crystal & symmetry & system & functional & result & observed \\
\hline
Ti2TaC2 & C2/m & - & r2SCAN meta-GGA & density 8.10 g/cm³; energy above competing phases 7 meV/atom; cohesive energy 7.38 eV/atom; states at Fermi level 0.29 per eV per atom & - \\
GeI4Br & P-1 & - & r2SCAN+D4 & density 4.31 g/cm³ & - \\
orthorhombic LiBC$_2$ & Cmmm & - & r2SCAN meta-GGA & density 2.07 g/cm³; energy above competing phases 117 meV/atom; cohesive energy 5.97 eV/atom; states at Fermi level 0.03 per eV per atom & - \\
RbCoGe2O6 & P-31m & - & r2SCAN+rVV10 & density 4.59 g/cm³; cohesive energy 4.94 eV/atom & - \\
Cu3Ru7O20 & Cmmm & - & r2SCAN meta-GGA & density 6.55 g/cm³; energy above competing phases -2 meV/atom; cohesive energy 4.78 eV/atom; states at Fermi level 0.41 per eV per atom & - \\
hexagonal yttrium chloride (YCl$_3$) & P6$_3$/m & - & r2SCAN+D4 & density 3.41 g/cm³ & YCl3 (monoclinic, C2/m): density = 2.61 g/cm³ (298 K, X-ray density) \\
cubic Rb$_6$Ag$_2$OS & Fm-3m & - & r2SCAN meta-GGA & density 3.08 g/cm³; energy above competing phases 126 meV/atom; cohesive energy 2.17 eV/atom & - \\
orthorhombic TcO(SO$_4$) & Pna2$_1$ & - & r2SCAN meta-GGA & density 3.75 g/cm³; energy above competing phases -46 meV/atom; cohesive energy 4.79 eV/atom & - \\
trigonal Ba$_2$Rh$_4$CdGa & P-3m1 & - & r2SCAN+rVV10 & density 7.40 g/cm³; energy above competing phases 90 meV/atom; cohesive energy 4.32 eV/atom; states at Fermi level 0.57 per eV per atom & - \\
monoclinic Nd$_2$MgSnO$_6$ & P2$_1$/c & - & r2SCAN meta-GGA & density 6.92 g/cm³; energy above competing phases -5 meV/atom & - \\
rhombohedral BaHfSb$_2$ & R-3m & - & HSE06 hybrid DFT & density 7.23 g/cm³ & - \\
hexagonal ScCrC$_2$ & P6$_3$/mmc & no spin & r2SCAN meta-GGA & density 4.91 g/cm³; cohesive energy 6.05 eV/atom; states at Fermi level 0.43 per eV per atom & - \\
WC-type NbN & P-6m2 & - & DFT (PBE) & density 8.11 g/cm³; cohesive energy 7.27 eV/atom; states at Fermi level 0.11 per eV per atom & NbN (cubic, Fm-3m): density = 8360 kg/m³; NbN (phase not stated): cohesive energy = 347 kcal/mol \\
trigonal NaAu$_3$ & P3m1 & - & r2SCAN meta-GGA & density 12.29 g/cm³; energy above competing phases 62 meV/atom; cohesive energy 3.07 eV/atom; states at Fermi level 0.23 per eV per atom & - \\
monoclinic Na$_2$CuF$_4$ & P2$_1$/c & - & r2SCAN+rVV10 & density 3.74 g/cm³; energy above competing phases -16 meV/atom; cohesive energy 3.96 eV/atom & - \\
cubic Ac$_2$MnPtO$_6$ & Fm-3m & - & r2SCAN+U & density 10.04 g/cm³ & - \\